Simulation summary

CoNi2OsIr2Pt4 (P4/mmm, No. 123) by r2SCAN meta-GGA (remark: the magnetic order is undecided) -> net moment 0.00 μB per atom
Th2Ta (I4/mcm, No. 140) by r2SCAN meta-GGA -> net moment 0.00 μB per atom
Li2GaRhTi2O8 (P2_12_12_1, No. 19) by r²SCAN+U -> net moment 0.00 μB per atom
yttrium metaborate (YB3O6) (C2/c, No. 15) by r²SCAN+rVV10 -> net moment 0.00 μB per atom
ordered SnSe0.75S1.25 (Cm, No. 8) by r²SCAN+rVV10 -> net moment 0.00 μB per atom
SrCd3B8O16 (P6_3, No. 173) by r2SCAN meta-GGA -> net moment 0.00 μB per atom
Fe5Co9NiSi5 (P21) by r2SCAN meta-GGA (remark: the magnetic order is undecided) -> net moment 1.44 μB per atom
Ti8Sn15TeO48 (Cmm2, No. 35) by HSE06 hybrid DFT -> net moment 0.00 μB per atom
InSbSe (P3m1, No. 156) by r²SCAN+rVV10 -> net moment 0.00 μB per atom
Hf7Nb2C8As2 (P-3m1, No. 164) by r²SCAN+rVV10 -> net moment 0.00 μB per atom
CaAs2O4 (P4_2/mbc, No. 135) by r2SCAN meta-GGA -> net moment 0.00 μB per atom
BaAc2Te4 (I-42d, No. 122) by r²SCAN+rVV10 -> net moment 0.00 μB per atom
K3SiPo3 (C2/c) by r²SCAN+rVV10 -> net moment 0.00 μB per atom
Ba3Y2O5 (I4/mmm) by r²SCAN+rVV10 (remark: the magnetic order is undecided) -> net moment 0.17 μB per atom
YCo2Al3Si2O12 (I4_1/acd, No. 142) by r²SCAN+U -> net moment 0.00 μB per atom
vanadium(IV) fluoride (VF4) (P2_1/c, No. 14) by r²SCAN+rVV10 -> net moment 0.00 μB per atom
Ni3ZnGa2 (P-6m2) by r2SCAN meta-GGA -> net moment 0.00 μB per atom
YZrNi2 (Pmn2_1, No. 31) by r2SCAN meta-GGA -> net moment 0.00 μB per atom
CsSr3Nb8O16 (Pm, No. 6) by r2SCAN meta-GGA -> net moment 0.00 μB per atom
cadmium silicon diarsenide (CdSiAs2) (Pca2_1, No. 29) by r2SCAN meta-GGA -> net moment 0.00 μB per atom
Zn3Al2Sn3N8 (Pc, No. 7) by r²SCAN+rVV10 -> net moment 0.00 μB per atom
Hf2CI2 (P2_1/m, No. 11) by r²SCAN+rVV10 -> net moment 0.00 μB per atom
Mg2CdZnTe4 (I-4) by r2SCAN meta-GGA -> net moment 0.00 μB per atom
GaAsSe (R-3m, No. 166) by r2SCAN meta-GGA -> net moment 0.00 μB per atom